Compound  Symmetry  Case  Functional  Remark  Result
Ba$_{4}$GaTaO$_{8}$  Cmmm  -  r2SCAN meta-GGA  -  formation energy from the elements -3.02 eV/atom
SrMgO$_{4}$  C2  +1.5% biaxial strain parallel to (100), zero out-of-plane strain  WC  -  directionally averaged hole effective mass (harmonic mean) 1.892 mₑ
NbSi$_{4}$C$_{5}$  R3m  -  GFN1-xTB (tight binding)  -  mean atomic volume 11.8 Å³/atom
Al$_{7}$P$_{2}$AsSb$_{4}$  R3m  cell parameters taken from Ga$_{7}$P$_{2}$AsSb$_{4}$  r2SCAN meta-GGA  -  ⟨d$_{NN}$⟩ 2.488 Å; average distance from the Al site to its 4 nearest neighbors 2.551 Å
Pb$_{3}$Te$_{4}$  R$\bar{3}$m  -  HSE06 hybrid DFT  -  density of electronic states g(E) within roughly 0.2 eV on either side of the Fermi level 0.483 states/eV per atom
SrB2PtO6  R-3  -3.6% biaxial strain in the (0001) plane, other dimensions held  DFT-LDA  -  average electron effective mass 2.07 mₑ
Mn$_{2}$FeNi$_{2}$CoAl$_{2}$  P$\bar{4}$m2  -  AM05  -  density of electronic states g(E) within roughly 0.2 eV on either side of the Fermi level 0.599 states/eV per atom; spin polarization around the Fermi energy 40.03 %; largest local magnetic moment (spin contribution) 2.902 Bohr magnetons
BaZn2O3  Immm  on the lattice of SrZn2O3  DFT (PBEsol)  -  bulk elastic modulus 163 GPa
RuCu$_{2}$  Cmcm  -  r²SCAN+rVV10  doubtful: it includes the strain energy of another functional's geometry  formation energy from the elements 0.28 eV/atom
TaPt$_{4}$S$_{7}$Se$_{3}$  P3m1  [1$\bar{1}$00], [0001] shear strain component = +6.75%  r²SCAN+D3(BJ)  -  ⟨d$_{NN}$⟩ 2.431 Å; minimum first-shell coordination distance d$_{min}$ of Se 2.472 Å; distance from Se to its farthest first-shell neighbor 2.615 Å
downeyite (selenious anhydride)  -  -  PBEsol+D3(BJ)  -  calculated band-gap energy 3.43 eV
MgZrIrCo  F$\bar{4}$3m  -  TASK  -  density of electronic states g(E) within roughly 0.4 eV on either side of the Fermi level 0.389 states/eV per atom
MnFe2Si  Fm-3m  -  MACE-MPA-0 (machine-learned potential)  -  formation energy from the elements -0.34 eV/atom
LiAgC2N2  R-3m  -  r2SCAN meta-GGA  -  mass density 3.264 g/cm^3; ⟨d$_{NN}$⟩ 1.494 Å; unit-cell edge length a 3.338 Å; lattice constant c 26.38 Å; average distance from the Li site to its 6 nearest neighbors 2.269 Å
Sn$_{4}$Ta$_{4}$TeSe$_{3}$  I4mm  ε$_{biax}$ = -1% in the (001) plane  rVV10  -  density of electronic states g(E) within roughly 0.4 eV on either side of the Fermi level 0.443 states/eV per atom; total energy per atom referenced to zero strain 2.467 meV per atom; direction-averaged in-plane stress σ$_{ip}$ (positive for tension) -1.569 GPa
Na2AgAsS4  I-4  -  DFT-LDA  -  average electron effective mass 4.31 mₑ